DFT results

| Crystal | Space group | Case | Method | Remark | Result |
|---|---|---|---|---|---|
| aluminum arsenide | F4̄3m | Ti_Al at the (111) intrinsic stacking fault, charge state +1 | HSE06 on r2SCAN geometries | not checked against measurements | dopant segregation energy at the site closest to the fault plane, taken from the side of the polar fault with the lower dopant energy, negative values meaning segregation is favored -0.017 eV |
| silicon | P6₃/mmc | Si-site Ga substitution at the I3 (T2) fault lying in the (0001) plane, charge state -1 | HSE06 on r2SCAN geometries (VASP) | not checked against measurements | ΔE_seg (site adjacent to the fault plane, nearest position, negative = segregation favored) 0.009 eV |
| Sc-terminated ScSi(010) with one Sc atom in the surface plane replaced by Cu | - | axes c < a < b | BEEF-vdW on rescaled rev-vdW-DF2 geometries | the same calculation in rev-vdW-DF2 missed its lab check on pure metals; reference state: run without spin, though it may be magnetic | energy of segregation from the corresponding site 4.8 Å deep to this site (negative if favorable) -0.84 eV |
| zirconium | P6₃/mmc | Sb substituting for Zr at the I2 intrinsic stacking fault on (0001) | RPBE on r2SCAN geometries | not checked against measurements | ΔE_seg (site adjacent to the fault plane, nearest position, negative = segregation favored) -0.385 eV |
| zinc oxide | P6₃mc | V_O at the I1 basal-plane stacking fault on (0001), charge state 0 | PBEsol on r2SCAN geometries | not checked against measurements | ΔE_seg (site adjacent to the fault plane, nearest position, negative = segregation favored) -0.013 eV |
| gallium phosphide | F4̄3m | Si substituting for Ga at the (110) antiphase boundary, after a lateral shift from the ideal structure, charge state +1 | r2SCAN (VASP) | not checked against measurements; the reference site may not be converged | ΔE_seg (site adjacent to the fault plane, nearest position, negative = segregation favored) -0.136 eV |
| B in place of one Ti atom 1.0 Å below the Si-terminated C54-TiSi2(111) surface | - | axes a < b < c, B relaxes off the site | RPBE on rescaled rev-vdW-DF2 geometries | the same calculation in rev-vdW-DF2 missed its lab check on pure metals; the clean surface is partly reconstructed; a host atom moved far off its site; reference state: metastable, as the impurity lies lower away from the site | energy of segregation from the corresponding site 4.7 Å deep to this site (negative if favorable) -1.77 eV |
| MoSi2 | I4/mmm | Ni on Mo's site at the stacking fault on (110), with a shift of 1/4[1-11] | RPBE on r2SCAN geometries | not checked against measurements | ΔE_seg (site adjacent to the fault plane, nearest position, negative = segregation favored) 0.501 eV; segregation energy at the lowest-energy site near the fault (negative = bound) -0.159 eV |
| scandium trialuminide | Pm3̄m | Pd substituting for Sc at the (111) antiphase boundary, 1/2[11̄0] translation across the fault plane | PBEsol on rescaled r2SCAN geometries (VASP) | not checked against measurements; the reference site may not be converged; a lower structure may be missing | ΔE_seg (site adjacent to the fault plane, nearest position, negative = segregation favored) -0.660 eV |
| molybdenum | Im3̄m | Mo-site Zn at the energy barrier top for 1/2[111̄] shear on (112) | RPBE on r2SCAN geometries | not checked against measurements | ΔE_seg (site adjacent to the fault plane, nearest position, negative = segregation favored) -0.591 eV |
| tantalum | Im3̄m | Ta-site Bi at the energy barrier top for 1/2[11̄1] shear on (110) | RPBE on r2SCAN geometries | not checked against measurements | ΔE_seg (site adjacent to the fault plane, nearest position, negative = segregation favored) -0.149 eV |
| platinum | Fm3̄m | lithium on a platinum site at a coherent twin boundary (CTB) on (111) | RPBE on r2SCAN geometries | not checked against measurements | ΔE_seg (site adjacent to the fault plane, nearest position, negative = segregation favored) 0.033 eV; segregation energy at the lowest-energy site near the fault (negative = bound) -0.023 eV |
| Ru | Fm-3m | Si on Ru's site at the coherent twin boundary on (111) | r2SCAN | not checked against measurements; the reference site may not be converged | ΔE_seg (site adjacent to the fault plane, nearest position, negative = segregation favored) 0.034 eV; segregation energy at the lowest-energy site near the fault (negative = bound) -0.026 eV |
| Ir | Fm-3m | Ga on Ir's site at the top of the slip by 1/6[11-2] on (111) | PBEsol on r2SCAN geometries | not checked against measurements | ΔE_seg (site adjacent to the fault plane, nearest position, negative = segregation favored) -0.196 eV |
| Nb | Im-3m | Au on Nb's site at the coherent twin boundary on (112), after sliding sideways from the ideal structure | RPBE on r2SCAN geometries | not checked against measurements | ΔE_seg (site adjacent to the fault plane, nearest position, negative = segregation favored) -0.023 eV |
| copper | Fm3̄m | yttrium on a copper site at a coherent twin boundary (CTB) on (111) | RPBE on r2SCAN geometries | not checked against measurements | ΔE_seg (site adjacent to the fault plane, nearest position, negative = segregation favored) -0.033 eV |
| O in place of one N atom 2.1 Å below the TiN(100) surface | - | - | RPBE on rescaled rev-vdW-DF2 geometries | the same calculation in rev-vdW-DF2 missed its lab check on pure metals; run without spin, though it may be magnetic; reference state: run without spin, though it may be magnetic | energy of segregation from the corresponding site 4.3 Å deep to this site (negative if favorable) 0.38 eV |
| gallium arsenide | F4̄3m | interstitial He atom at a coherent twin interface on the (111) plane, ortho-twin, in the 0 charge state | r2SCAN (VASP) | not checked against measurements | segregation energy for the most stable site in the planar fault, with negative values meaning binding -0.192 eV |
| RuAl | Pm-3m | Si on Al's site at the antiphase boundary on (110), with a shift of 1/2[1-11], after sliding sideways from the ideal structure | r2SCAN | not checked against measurements | ΔE_seg (site adjacent to the fault plane, nearest position, negative = segregation favored) 0.307 eV; segregation energy at the lowest-energy site near the fault (negative = bound) 0.026 eV |
| indium phosphide | F4̄3m | He interstitial at a (110) APB, after a lateral shift from the ideal structure, charge state 0 | HSE06 on r2SCAN geometries | not checked against measurements | segregation energy for the most stable site in the planar fault, with negative values meaning binding 0.003 eV; segregation energy at the lowest-energy site near the fault (negative = bound) -0.043 eV |
| single Hf-for-Si substitution 0.6 Å beneath the terminating Ni layer of δ-Ni₂Si(100) | - | indexed with b < a < c | rev-vdW-DF2 | this method missed its lab check on pure metals; reference state: metastable, as a structure with a displaced host atom lies lower | energy of segregation from the corresponding site 3.5 Å deep to this site (negative if favorable) 0.00 eV |
| Mg_Ti in the outermost atomic layer of Ti(0001) | - | - | rev-vdW-DF2 | this method missed its lab check on pure metals; magnetic, but relaxed without spin; run without spin, though it may be magnetic; reference state: magnetic, but relaxed without spin | energy of segregation from the corresponding site 4.5 Å deep to this site (negative if favorable) -0.88 eV |
| P_Zr in ZrSi₂(021) (Si-terminated, site depth 1.1 Å) | - | axes c < a < b, P relaxes off the site | BEEF-vdW on rescaled rev-vdW-DF2 geometries | the same calculation in rev-vdW-DF2 missed its lab check on pure metals; a whole plane shifted sideways, so it may depend on the slab's size; metastable, as a structure with a displaced host atom lies lower; reference state: metastable, as a structure with a displaced host atom lies lower | energy of segregation from the corresponding site 4.6 Å deep to this site (negative if favorable) -0.89 eV |
| indium arsenide | F4̄3m | carbon on an arsenic site at a coherent twin boundary (CTB) on (111), ortho-twin, in the -1 charge state | PBEsol on r2SCAN geometries | not checked against measurements | dopant segregation energy at the site closest to the fault plane, taken from the side of the polar fault with the lower dopant energy, negative values meaning segregation is favored 0.027 eV; minimum segregation energy over sites near the planar fault, for the side of the polar fault on which the defect has the lower energy, negative if bound to the fault 0.011 eV |
| aluminum | Fm3̄m | Al-site Hf at the energy barrier top for 1/6[112̄] shear on (111) | r2SCAN | not checked against measurements | ΔE_seg (site adjacent to the fault plane, nearest position, negative = segregation favored) -0.191 eV; change in fault energy per 1% of sites, estimated for a dilute random solid solution -9.6 mJ/m² |
| SiC | F-43m | Se on Si's site at the coherent twin boundary on (111), a rotation twin, charge 0 | r2SCAN | not checked against measurements; a lower structure may be missing | ΔE_seg (site adjacent to the fault plane, nearest position, negative = segregation favored) 0.173 eV; segregation energy at the lowest-energy site near the fault (negative = bound) -0.112 eV; change in fault energy per 1% of sites, estimated for a dilute random solid solution 3.1 mJ/m² |
| boron nitride | F4̄3m | V_N at the coherent (111) twin interface, ortho-twin, in the +1 charge state | PBEsol on r2SCAN geometries | not checked against measurements | dopant segregation energy at the site closest to the fault plane, taken from the side of the polar fault with the lower dopant energy, negative values meaning segregation is favored 0.198 eV; minimum segregation energy over sites near the planar fault, for the side of the polar fault on which the defect has the lower energy, negative if bound to the fault 0.045 eV |
| gallium antimonide | F4̄3m | He interstitial at the (111) intrinsic stacking fault, charge state 0 | HSE06 on r2SCAN geometries | not checked against measurements | segregation energy for the most stable site in the planar fault, with negative values meaning binding -0.130 eV |
| NiAl | Pm-3m | Hf on Ni's site at the antiphase boundary on (110), with a shift of 1/2[1-11], after sliding sideways from the ideal structure | PBEsol on r2SCAN geometries | not checked against measurements | ΔE_seg (site adjacent to the fault plane, nearest position, negative = segregation favored) -0.796 eV |
| gallium nitride | P6₃mc | Cd_Ga at the PSF on the (112̄0) plane, fault vector 1/2[11̄01], defect charge q = -1 | r2SCAN | not checked against measurements | ΔE_seg (site adjacent to the fault plane, nearest position, negative = segregation favored) -0.323 eV |
| S_Si defect 0.6 Å beneath the Co/Si-terminated (100) surface of CoSi | - | S shifts off the site during geometry optimization | rev-vdW-DF2 | this method missed its lab check on pure metals | energy of segregation from the corresponding site 4.4 Å deep to this site (negative if favorable) -1.47 eV |
| C_Ir in IrSi(011) (Si-terminated, site depth 0.8 Å) | - | shortest axis b, longest axis c, carbon relaxes out of the lattice site | RPBE on rescaled rev-vdW-DF2 geometries | the same calculation in rev-vdW-DF2 missed its lab check on pure metals; reference state: a whole plane shifted sideways, so it may depend on the slab's size | energy of segregation from the corresponding site 3.5 Å deep to this site (negative if favorable) -0.17 eV |